DFT results

Al6C3N2 [R-3m]
functional: DFT-r2SCAN
crystallographic density Dx: 3.05 g/cm3
E_hull (compound itself excluded from the hull): 102 meV/atom
E_coh per atom: 5.55 eV per atom
total density of states (TDOS) at EF: 0.06 per eV per atom
experimental value: density = 3.04 g/cm³

beta-CdP2
functional: r2SCAN+rVV10
crystallographic density Dx: 4.18 g/cm3
E_hull (compound itself excluded from the hull): -30 meV/atom
E_coh per atom: 2.98 eV per atom
experimental value: CdP2 (α, Pna21): density = 4.19 g/cm³ (single crystal, directly measured density)